DFT results

RhSn₄ in I4₁/acd (r2SCAN structure) was studied in HSE06 + Boltzmann transport with a constant mean free path (remark: not checked against measurements), where its three-axis-averaged transverse orbital Δρ/ρ(0) at Bℓ = 100 T nm (ℓ the mean free path) equals 6.2 %, its three-axis-averaged transverse orbital Δρ/ρ(0) at Bℓ = 1000 T nm (ℓ the mean free path) equals 93 %, its relative resistivity change from orbital motion in a longitudinal magnetic field, averaged over three axes at Bℓ = 100 T nm equals 2.4 % and its relative resistivity change from orbital motion in a longitudinal magnetic field, averaged over three axes at Bℓ = 1000 T nm equals 29 %.

NiPdGe in P4/nmm (r2SCAN structure) was studied in HSE06 + Boltzmann transport with a constant mean free path (remark: not checked against measurements), where its three-axis-averaged transverse orbital Δρ/ρ(0) at Bℓ = 100 T nm (ℓ the mean free path) equals 1.3 %, its three-axis-averaged transverse orbital Δρ/ρ(0) at Bℓ = 1000 T nm (ℓ the mean free path) equals 48 %, its relative resistivity change from orbital motion in a longitudinal magnetic field, averaged over three axes at Bℓ = 100 T nm equals 0.95 % and its relative resistivity change from orbital motion in a longitudinal magnetic field, averaged over three axes at Bℓ = 1000 T nm equals 29 %.

TaNiB2 in Pnma (r2SCAN structure, axes b < a < c) was studied in r2SCAN + Boltzmann transport with a constant mean free path (remark: not checked against measurements), where its three-axis-averaged transverse orbital Δρ/ρ(0) at Bℓ = 100 T nm (ℓ the mean free path) equals 1.9 %, its three-axis-averaged transverse orbital Δρ/ρ(0) at Bℓ = 1000 T nm (ℓ the mean free path) equals 37 %, its relative resistivity change from orbital motion in a longitudinal magnetic field, averaged over three axes at Bℓ = 100 T nm equals 0.68 % and its relative resistivity change from orbital motion in a longitudinal magnetic field, averaged over three axes at Bℓ = 1000 T nm equals 14 %.

Within r2SCAN with spin–orbit coupling + Boltzmann transport with a constant mean free path, Sr₇Au₃ in P6₃mc (r2SCAN structure) (remark: not checked against measurements) is found to have a three-axis-averaged transverse orbital Δρ/ρ(0) at Bℓ = 100 T nm (ℓ the mean free path) of 4.1 %, a three-axis-averaged transverse orbital Δρ/ρ(0) at Bℓ = 1000 T nm (ℓ the mean free path) of 78 %, a relative resistivity change from orbital motion in a longitudinal magnetic field, averaged over three axes at Bℓ = 100 T nm of 1.5 % and a relative resistivity change from orbital motion in a longitudinal magnetic field, averaged over three axes at Bℓ = 1000 T nm of 20 %.

BaHg₂Tl₂ in P4₂/mnm (r2SCAN structure) was studied in HSE06 + Boltzmann transport with a constant mean free path (remark: not checked against measurements), where its three-axis-averaged transverse orbital Δρ/ρ(0) at Bℓ = 100 T nm (ℓ the mean free path) equals 3.7 %, its three-axis-averaged transverse orbital Δρ/ρ(0) at Bℓ = 1000 T nm (ℓ the mean free path) equals 62 %, its relative resistivity change from orbital motion in a longitudinal magnetic field, averaged over three axes at Bℓ = 100 T nm equals 2.1 % and its relative resistivity change from orbital motion in a longitudinal magnetic field, averaged over three axes at Bℓ = 1000 T nm equals 25 %.

Within PBEsol + Boltzmann transport with a constant mean free path, klockmannite CuSe in P63/mmc (r2SCAN structure) (remark: not checked against measurements) is found to have a three-axis-averaged transverse orbital Δρ/ρ(0) at Bℓ = 100 T nm (ℓ the mean free path) of 0.98 %, a three-axis-averaged transverse orbital Δρ/ρ(0) at Bℓ = 1000 T nm (ℓ the mean free path) of 32 %, a relative resistivity change from orbital motion in a longitudinal magnetic field, averaged over three axes at Bℓ = 100 T nm of 0.29 % and a relative resistivity change from orbital motion in a longitudinal magnetic field, averaged over three axes at Bℓ = 1000 T nm of 3.9 %.

Within HSE06 + Boltzmann transport with a constant mean free path, Sc₃As₂ in Pnma (r2SCAN structure, axes b < a < c) (remark: not checked against measurements) is found to have a three-axis-averaged transverse orbital Δρ/ρ(0) at Bℓ = 100 T nm (ℓ the mean free path) of 1.1 %, a three-axis-averaged transverse orbital Δρ/ρ(0) at Bℓ = 1000 T nm (ℓ the mean free path) of 44 %, a relative resistivity change from orbital motion in a longitudinal magnetic field, averaged over three axes at Bℓ = 100 T nm of 0.41 % and a relative resistivity change from orbital motion in a longitudinal magnetic field, averaged over three axes at Bℓ = 1000 T nm of 15 %.

CaAg in Cmcm (r2SCAN structure, axes a < c < b) was studied in PBEsol + Boltzmann transport with a constant mean free path (remark: not checked against measurements), where its three-axis-averaged transverse orbital Δρ/ρ(0) at Bℓ = 100 T nm (ℓ the mean free path) equals 1.4 %, its three-axis-averaged transverse orbital Δρ/ρ(0) at Bℓ = 1000 T nm (ℓ the mean free path) equals 37 %, its relative resistivity change from orbital motion in a longitudinal magnetic field, averaged over three axes at Bℓ = 100 T nm equals 0.56 % and its relative resistivity change from orbital motion in a longitudinal magnetic field, averaged over three axes at Bℓ = 1000 T nm equals 14 %.

Within PBEsol + Boltzmann transport with a constant mean free path, Zr₂Cd in I4/mmm (r2SCAN structure) (remark: not checked against measurements) is found to have a three-axis-averaged transverse orbital Δρ/ρ(0) at Bℓ = 100 T nm (ℓ the mean free path) of 1.9 %, a three-axis-averaged transverse orbital Δρ/ρ(0) at Bℓ = 1000 T nm (ℓ the mean free path) of 67 %, a relative resistivity change from orbital motion in a longitudinal magnetic field, averaged over three axes at Bℓ = 100 T nm of 0.88 % and a relative resistivity change from orbital motion in a longitudinal magnetic field, averaged over three axes at Bℓ = 1000 T nm of 19 %.

Within HSE06 + Boltzmann transport with a constant mean free path, Ti₂GeC MAX phase (r2SCAN structure) (remark: not checked against measurements) is found to have a three-axis-averaged transverse orbital Δρ/ρ(0) at Bℓ = 100 T nm (ℓ the mean free path) of 0.73 %, a three-axis-averaged transverse orbital Δρ/ρ(0) at Bℓ = 1000 T nm (ℓ the mean free path) of 21 %, a relative resistivity change from orbital motion in a longitudinal magnetic field, averaged over three axes at Bℓ = 100 T nm of 0.24 % and a relative resistivity change from orbital motion in a longitudinal magnetic field, averaged over three axes at Bℓ = 1000 T nm of 5.8 %.

La3Pt4Zn4 in Immm (r2SCAN structure, axes a < b < c) was studied in LAK + Boltzmann transport with a constant mean free path (remark: not checked against measurements), where its three-axis-averaged transverse orbital Δρ/ρ(0) at Bℓ = 100 T nm (ℓ the mean free path) equals 3.0 %, its three-axis-averaged transverse orbital Δρ/ρ(0) at Bℓ = 1000 T nm (ℓ the mean free path) equals 62 %, its relative resistivity change from orbital motion in a longitudinal magnetic field, averaged over three axes at Bℓ = 100 T nm equals 1.6 % and its relative resistivity change from orbital motion in a longitudinal magnetic field, averaged over three axes at Bℓ = 1000 T nm equals 23 %.

Within LAK + Boltzmann transport with a constant mean free path, NbRh in P2/m (r2SCAN structure, axes b < a < c) (remark: not checked against measurements; the lattice has imaginary phonons at 295 K in one or more functionals) is found to have a three-axis-averaged transverse orbital Δρ/ρ(0) at Bℓ = 100 T nm (ℓ the mean free path) of 1.9 %, a three-axis-averaged transverse orbital Δρ/ρ(0) at Bℓ = 1000 T nm (ℓ the mean free path) of 46 %, a relative resistivity change from orbital motion in a longitudinal magnetic field, averaged over three axes at Bℓ = 100 T nm of 0.70 % and a relative resistivity change from orbital motion in a longitudinal magnetic field, averaged over three axes at Bℓ = 1000 T nm of 15 %.

SrPd₄B in Pnma (r2SCAN structure, axes b < a < c) was studied in r2SCAN with spin–orbit coupling + Boltzmann transport with a constant mean free path (remark: not checked against measurements), where its three-axis-averaged transverse orbital Δρ/ρ(0) at Bℓ = 100 T nm (ℓ the mean free path) equals 5.2 %, its three-axis-averaged transverse orbital Δρ/ρ(0) at Bℓ = 1000 T nm (ℓ the mean free path) equals 120 %, its relative resistivity change from orbital motion in a longitudinal magnetic field, averaged over three axes at Bℓ = 100 T nm equals 1.9 % and its relative resistivity change from orbital motion in a longitudinal magnetic field, averaged over three axes at Bℓ = 1000 T nm equals 27 %.

Within LAK + Boltzmann transport with a constant mean free path, YCoC₂ in Amm2 (r2SCAN structure, axes a < b < c) (remark: not checked against measurements) is found to have a three-axis-averaged transverse orbital Δρ/ρ(0) at Bℓ = 100 T nm (ℓ the mean free path) of 1.2 %, a three-axis-averaged transverse orbital Δρ/ρ(0) at Bℓ = 1000 T nm (ℓ the mean free path) of 36 %, a relative resistivity change from orbital motion in a longitudinal magnetic field, averaged over three axes at Bℓ = 100 T nm of 0.51 % and a relative resistivity change from orbital motion in a longitudinal magnetic field, averaged over three axes at Bℓ = 1000 T nm of 12 %.

Within r2SCAN + Boltzmann transport with a constant mean free path, NbBe₃ in R-3m (r2SCAN structure) (remark: not checked against measurements) is found to have a three-axis-averaged transverse orbital Δρ/ρ(0) at Bℓ = 100 T nm (ℓ the mean free path) of 1.8 %, a three-axis-averaged transverse orbital Δρ/ρ(0) at Bℓ = 1000 T nm (ℓ the mean free path) of 60 %, a relative resistivity change from orbital motion in a longitudinal magnetic field, averaged over three axes at Bℓ = 100 T nm of 1.1 % and a relative resistivity change from orbital motion in a longitudinal magnetic field, averaged over three axes at Bℓ = 1000 T nm of 27 %.

CaRu₂As₂ in I4/mmm (r2SCAN structure) was studied in r2SCAN with spin–orbit coupling + Boltzmann transport with a constant mean free path (remark: not checked against measurements), where its three-axis-averaged transverse orbital Δρ/ρ(0) at Bℓ = 100 T nm (ℓ the mean free path) equals 0.37 %, its three-axis-averaged transverse orbital Δρ/ρ(0) at Bℓ = 1000 T nm (ℓ the mean free path) equals 15 %, its relative resistivity change from orbital motion in a longitudinal magnetic field, averaged over three axes at Bℓ = 100 T nm equals 0.13 % and its relative resistivity change from orbital motion in a longitudinal magnetic field, averaged over three axes at Bℓ = 1000 T nm equals 5.1 %.

YAuGe in P63mc (r2SCAN structure) was studied in LAK + Boltzmann transport with a constant mean free path (remark: not checked against measurements), where its three-axis-averaged transverse orbital Δρ/ρ(0) at Bℓ = 100 T nm (ℓ the mean free path) equals 2.6 %, its three-axis-averaged transverse orbital Δρ/ρ(0) at Bℓ = 1000 T nm (ℓ the mean free path) equals 110 %, its relative resistivity change from orbital motion in a longitudinal magnetic field, averaged over three axes at Bℓ = 100 T nm equals 0.48 % and its relative resistivity change from orbital motion in a longitudinal magnetic field, averaged over three axes at Bℓ = 1000 T nm equals 7.9 %.

Within PBEsol + Boltzmann transport with a constant mean free path, La2Zn5Pb in Cmcm (r2SCAN structure, axes a < c < b) (remark: not checked against measurements) is found to have a three-axis-averaged transverse orbital Δρ/ρ(0) at Bℓ = 100 T nm (ℓ the mean free path) of 3.2 %, a three-axis-averaged transverse orbital Δρ/ρ(0) at Bℓ = 1000 T nm (ℓ the mean free path) of 78 %, a relative resistivity change from orbital motion in a longitudinal magnetic field, averaged over three axes at Bℓ = 100 T nm of 1.6 % and a relative resistivity change from orbital motion in a longitudinal magnetic field, averaged over three axes at Bℓ = 1000 T nm of 31 %.

Sc3OsC4 in Immm (r2SCAN structure, axes a < b < c) was studied in HSE06 + Boltzmann transport with a constant mean free path (remark: not checked against measurements), where its three-axis-averaged transverse orbital Δρ/ρ(0) at Bℓ = 100 T nm (ℓ the mean free path) equals 0.48 %, its three-axis-averaged transverse orbital Δρ/ρ(0) at Bℓ = 1000 T nm (ℓ the mean free path) equals 28 %, its relative resistivity change from orbital motion in a longitudinal magnetic field, averaged over three axes at Bℓ = 100 T nm equals 0.076 % and its relative resistivity change from orbital motion in a longitudinal magnetic field, averaged over three axes at Bℓ = 1000 T nm equals 4.3 %.

Within LAK + Boltzmann transport with a constant mean free path, Rb₂Zn₅Sb₄ in Cmcm (r2SCAN structure, axes b < a < c) (remark: not checked against measurements; without dispersion, so weakly bound layers or chains may lie too far apart; its Fermi surface is small, so slight doping could change this greatly; it has a gap, or nearly one, in some functional, so may be no metal) is found to have a three-axis-averaged transverse orbital Δρ/ρ(0) at Bℓ = 100 T nm (ℓ the mean free path) of 7.5 %, a three-axis-averaged transverse orbital Δρ/ρ(0) at Bℓ = 1000 T nm (ℓ the mean free path) of 370 %, a relative resistivity change from orbital motion in a longitudinal magnetic field, averaged over three axes at Bℓ = 100 T nm of 0.29 % and a relative resistivity change from orbital motion in a longitudinal magnetic field, averaged over three axes at Bℓ = 1000 T nm of 1.6 %.

Pt₅SiSb in P4/mmm (r2SCAN structure) was studied in LAK + Boltzmann transport with a constant mean free path (remark: not checked against measurements), where its three-axis-averaged transverse orbital Δρ/ρ(0) at Bℓ = 100 T nm (ℓ the mean free path) equals 1.2 %, its three-axis-averaged transverse orbital Δρ/ρ(0) at Bℓ = 1000 T nm (ℓ the mean free path) equals 35 %, its relative resistivity change from orbital motion in a longitudinal magnetic field, averaged over three axes at Bℓ = 100 T nm equals 0.46 % and its relative resistivity change from orbital motion in a longitudinal magnetic field, averaged over three axes at Bℓ = 1000 T nm equals 13 %.

Within PBEsol + Boltzmann transport with a constant mean free path, LaPdP in P63/mmc (r2SCAN structure) (remark: not checked against measurements) is found to have a three-axis-averaged transverse orbital Δρ/ρ(0) at Bℓ = 100 T nm (ℓ the mean free path) of 0.92 %, a three-axis-averaged transverse orbital Δρ/ρ(0) at Bℓ = 1000 T nm (ℓ the mean free path) of 65 %, a relative resistivity change from orbital motion in a longitudinal magnetic field, averaged over three axes at Bℓ = 100 T nm of 0.031 % and a relative resistivity change from orbital motion in a longitudinal magnetic field, averaged over three axes at Bℓ = 1000 T nm of 0.94 %.

Zr₆CoAs₂ in P-62m (r2SCAN structure) was studied in HSE06 + Boltzmann transport with a constant mean free path (remark: not checked against measurements), where its three-axis-averaged transverse orbital Δρ/ρ(0) at Bℓ = 100 T nm (ℓ the mean free path) equals 0.89 %, its three-axis-averaged transverse orbital Δρ/ρ(0) at Bℓ = 1000 T nm (ℓ the mean free path) equals 33 %, its relative resistivity change from orbital motion in a longitudinal magnetic field, averaged over three axes at Bℓ = 100 T nm equals 0.52 % and its relative resistivity change from orbital motion in a longitudinal magnetic field, averaged over three axes at Bℓ = 1000 T nm equals 20 %.

LiPd₂Sn in Fm-3m (r2SCAN structure) was studied in HSE06 + Boltzmann transport with a constant mean free path (remark: not checked against measurements; the lattice has imaginary phonons at 295 K in one or more functionals), where its three-axis-averaged transverse orbital Δρ/ρ(0) at Bℓ = 100 T nm (ℓ the mean free path) equals 0.73 %, its three-axis-averaged transverse orbital Δρ/ρ(0) at Bℓ = 1000 T nm (ℓ the mean free path) equals 21 %, its relative resistivity change from orbital motion in a longitudinal magnetic field, averaged over three axes at Bℓ = 100 T nm equals 0.13 % and its relative resistivity change from orbital motion in a longitudinal magnetic field, averaged over three axes at Bℓ = 1000 T nm equals 4.4 %.